DFT results

Task: estimate the r²SCAN result for NaSnP (P63mc).
Answer: K0 34 GPa

Task: estimate the r²SCAN+U result for YWO4 (Cmmm).
Answer: K0 195 GPa

Task: estimate the r²SCAN+rVV10 result for Cs2Se4SnZn (P4_2/mcm, tetragonal).
Answer: K0 34 GPa

Q: What does r²SCAN give for Cd2Ni6Sn2Tl (R-3m, rhombohedral)?
A: The K0 is 80 GPa.

Task: estimate the r²SCAN+rVV10 result for CuGeAsTe (R3m).
Answer: K0 66 GPa

Q: What does r²SCAN give for Pd3S2 (R32, rhombohedral)?
A: The K0 is 113 GPa.

Q: What does GGA-PBEsol give for AcHf2N3 (P-3m1)?
A: The K0 is 200 GPa.

Q: What does r²SCAN give for HfPt6Rh2 (P-31m, trigonal)?
A: The K0 is 247 GPa.

Task: estimate the r²SCAN+rVV10 result for CdPt4S5 (I-4m2, tetragonal).
Answer: K0 123 GPa

Task: estimate the r²SCAN result for Fe6GaRu7 (R-3, rhombohedral).
Answer: K0 232 GPa

Task: estimate the r²SCAN result for Co16Ni17Sc15 (F-43m, cubic).
Answer: K0 146 GPa

Q: What does r²SCAN+U give for AlMnO6Sm2 (P2_1/c, monoclinic)?
A: The K0 is 177 GPa.

Task: estimate the r²SCAN result for TaNiB2 (Pnma).
Answer: K0 302 GPa

Q: What does r²SCAN give for Ru2PdPt (P2/m)?
A: The K0 is 266 GPa.

Q: What does r²SCAN give for C2Pb2Zr3 (P-3m1, trigonal)?
A: The K0 is 89 GPa.

Q: What does r²SCAN give for Ba3Mo3O20Rb2Re2 (I4_1/a, tetragonal)?
A: The K0 is 43 GPa.

Task: estimate the r²SCAN result for Ni5U (F-43m, cubic).
Answer: K0 190 GPa

Task: estimate the r²SCAN result for HfPd2 (I4/mmm).
Answer: K0 171 GPa

Q: What does r²SCAN give for K4O12Si5 (I-4, tetragonal)?
A: The K0 is 17 GPa.

Q: What does r²SCAN give for AgCu3Na4Pt4 (C2/m, monoclinic)?
A: The K0 is 96 GPa.

Task: estimate the r²SCAN result for WFe39Co2Si12As4 (Cmm2).
Answer: K0 153 GPa

Task: estimate the r²SCAN+rVV10 result for AsCuSr3Te2 (P6_3/mmc, hexagonal).
Answer: K0 46 GPa

Task: estimate the r²SCAN result for BiN2Zr3 (P6_3/mmc, hexagonal).
Answer: K0 163 GPa

Task: estimate the r²SCAN result for Cu6Ga4HfZn2 (Immm, orthorhombic).
Answer: K0 134 GPa